DFT results

At the r2SCAN meta-GGA level, Sn substituting for Au at the Σ7 (321)[-111] symmetric tilt grain boundary in fcc Au (boundary decorated with one Sn atom per 0.32 nm², elongated along its normal at 0 K with the cross-section held fixed, bicrystal cell of 44 sites, smallest width 5.1 Å, interboundary distance 12 Å, strain computed from the undecorated bicrystal's length) shows a length of the most elongated Au–Au bond at the maximum stress of 3.92 Å, a radius of the largest void at peak stress, measured to the nearest nucleus of 2.5 Å and a maximum interatomic lateral slip at the point of maximum stress of 0.6 Å.